r2SCAN+rVV10 run on Bi3ScSr (No. 57) finished: mean atoms-in-molecules (AIM) basin volume for Sr = 21.2 Å^3, mean atoms-in-molecules (AIM) basin volume for Sc = 12.9 Å^3, mean atoms-in-molecules (AIM) basin volume for Bi = 41.2 Å^3
DFT-r2SCAN run on Al12LaPd6 (No. 166) (remark: metallic, and in good metals electrons carry most of the heat) finished: ratio of bulk to shear moduli (K/G) = 2.32, longitudinal elastic wave velocity (vl) = 5.66 km/s, shear wave velocity = 2.96 km/s, mean sound velocity vm = 3.31 km/s, characteristic Debye temperature Θ = 383 K, κ_min = 0.97 W/m-K
DFT-r2SCAN run on In2O6W (No. 58) finished: modulus of rigidity = 47.7 GPa, Young modulus = 127 GPa, Poisson's ratio ν = 0.33, theoretical density = 7.05 g/cm^3, bulk modulus −V(∂P/∂V) = 107 GPa, universal anisotropy factor AU = 1.1
DFT-r2SCAN run on AuCrGa2Rh4 (No. 123) finished: bulk modulus B = 207 GPa
r2SCAN+U run on Cu4CoBr6F (Cm) finished: nearest-neighbour Cu–F distance = 2.09 angstrom, nearest-neighbour Cu–Br distance = 2.39 angstrom, nearest-neighbour Co–Br distance = 2.58 angstrom
r2SCAN+rVV10 run on CCl2O2 (No. 12) finished: energy separation between the two highest valence bands = 0.03 eV
DFT-r2SCAN run on CdGa4P4S (No. 160) finished: zz component of the Cd electric-field-gradient tensor in its principal axis system = -11.4 ×10²¹ V/m², EFG asymmetry (Cd) = 0.00, zz component of the S electric-field-gradient tensor in its principal axis system = 7.35 ×10²¹ V/m², EFG asymmetry (S) = 0.00, size of the S NMR quadrupolar coupling CQ = 12.3 MHz, highest nuclear quadrupole resonance frequency of sulfur = 6.17 MHz
DFT-r2SCAN run on BeCrNd3S7 (No. 173) finished: VB1–VB2 splitting in the spin channel of the VBM = 0.00 eV
r2SCAN shifted to the HSE06 gap run on CsO6UV (No. 14) finished: refractive index at 589 nm nearly normal to the ab plane = 1.97, index of refraction along b at a wavelength of 589 nm = 1.98, refractive index at 589 nm in a direction 6° from the a axis = 2.00 [measured: refractive index = 2.79 (at 589 nm, greatest principal value, synthetic anhydrous analogue of margaritasite)]
DFT-r2SCAN run on Sr2CaPt4Ge3 (P-4m2) finished: ratio of absorption cross-section to particle volume for a small sphere suspended in water at wavelengths of 400 to 700 nm = 22 μm²/μm³, ratio of absorption cross-section to particle volume for a small sphere suspended in water at wavelengths of 700 to 1350 nm = 8.9 μm²/μm³
r2SCAN+rVV10 shifted to the HSE06 gap run on C22H14N4O4 (P-1) finished: zero-frequency electronic refractive index = 2.20, electronic dielectric constant = 4.82, RI at 589 nm = 2.69, birefringence Δn at long wavelengths = 1.296, birefringence Δn at 589 nm = 2.135, energy at which direct absorption first reaches 1 per micrometre = 1.99 eV
DFT-r2SCAN run on As3Ca5O14 (No. 176) finished: saturation magnetisation μ_0M_s = 0.040 T, DOS spin polarization at EF = -100 %